Computed values

We ran r2SCAN meta-GGA on the (11-20) ScYSe₂ surface (R3m) (7.6 Å thick) and found that its surface energy γ is 1.02 J/m².
We ran r2SCAN meta-GGA on the (001) surface of Gd2S3 (Pnma) (15.1 Å film) (remark: doubtful: it includes the strain energy of another functional's geometry) and found that its surface energy γ is 1.19 J/m².
When the (001) Ni₆PdCo₂ surface (C2/m) (14.2 Å thick) is calculated with EAM (force field), the surface energy γ is 2.14 J/m².
When the (010) HgCu₂GeS₃Se surface (Cm) (7.8 Å thick) is calculated with r2SCAN meta-GGA, the surface energy γ is 0.48 J/m².
When the (110) YLiS₂ surface (I4₁/amd) (9.5 Å thick) is calculated with r²SCAN+rVV10, the surface energy γ is 1.13 J/m².
When the (101) surface of YSc4Ir5 (P4/mmm) (9.5 Å film) is calculated with r2SCAN meta-GGA, the surface energy γ is 2.35 J/m².
We ran r2SCAN meta-GGA on the (110) AlFeCrHf surface (F-43m) (8.6 Å thick) (remark: doubtful) and found that its surface energy γ is 2.26 J/m².
When the (001) Ni₅Co surface (P2/m) (18.0 Å thick) is calculated with r2SCAN meta-GGA (remark: doubtful: it includes the strain energy of another functional's geometry), the surface energy γ is 2.05 J/m².
We ran r2SCAN meta-GGA on the (110) ordered Cs₀.₂Rb₀.₈Br surface (I4/mmm) (13.9 Å thick) and found that its surface energy γ is 0.11 J/m².
We ran DFT (PBEsol) on the (110) surface of WRu3CoSi5 (P4mm) (6.2 Å film) and found that its surface energy γ is 1.72 J/m².
We ran AM05 on the (110) RhYSb surface (F-43m) (9.1 Å thick) (remark: doubtful: it includes the strain energy of another functional's geometry) and found that its surface energy γ is 1.19 J/m².
When the (001) GaY₂Te surface (Cmcm) (6.2 Å thick) is calculated with HSE06 hybrid DFT (remark: doubtful: it includes the strain energy of another functional's geometry), the surface energy γ is 1.11 J/m².
We ran HSE06 hybrid DFT on the (001) Al₆Au₂Pd surface (Immm) (12.6 Å thick) (remark: doubtful: it includes the strain energy of another functional's geometry) and found that its surface energy γ is 1.26 J/m².
We ran DFT-LDA on the (11-20) surface of Sc2SbSe (R-3m) (9.9 Å film) (remark: doubtful: it includes the strain energy of another functional's geometry) and found that its surface energy γ is 1.11 J/m².
We ran N12-SX on the (001) CdGeO₃ surface (C2/c) (5.3 Å thick) (remark: doubtful: it includes the strain energy of another functional's geometry) and found that its surface energy γ is 0.72 J/m².
We ran r²SCAN+SOC on the (100) surface of PtPd4Bi (C2/m) (9.3 Å film) (remark: doubtful: it includes the strain energy of another functional's geometry) and found that its surface energy γ is 1.05 J/m².
When the (010) surface of Sc6SiS5 (C2/m) (5.5 Å film) is calculated with HSE06 hybrid DFT (remark: doubtful: it includes the strain energy of another functional's geometry), the surface energy γ is 1.04 J/m².
When the (100) surface of ZrAl2Si (I4/mmm) (3.8 Å film) is calculated with MS-PBEl, the surface energy γ is 1.69 J/m².
We ran HSE06 hybrid DFT on the (010) surface of Sr2Ag2Ge (C2/c) (6.0 Å film) (remark: doubtful: it includes the strain energy of another functional's geometry) and found that its surface energy γ is 0.68 J/m².
We ran CHGNet 0.3.0 (machine-learned potential) on the (110) surface of wolframite-type FeMoO4 (P2/c) (7.1 Å film) and found that its surface energy γ is 0.78 J/m².
We ran EAM (force field) on the (100) surface of Ti3Al (I4/mmm) (7.9 Å film) and found that its surface energy γ is 1.31 J/m².
When the (100) Pd₆Pt₂V surface (Fmmm) (7.7 Å thick) is calculated with r2SCAN meta-GGA, the surface energy γ is 1.96 J/m².
When the (001) surface of ScCu2Si (Cmcm) (12.6 Å film) is calculated with DFT-LDA (remark: doubtful: it includes the strain energy of another functional's geometry), the surface energy γ is 2.00 J/m².
We ran rVV10 on the (100) RhCaSiN surface (P4/nmm) (7.7 Å thick) (remark: doubtful: it includes the strain energy of another functional's geometry) and found that its surface energy γ is 1.44 J/m².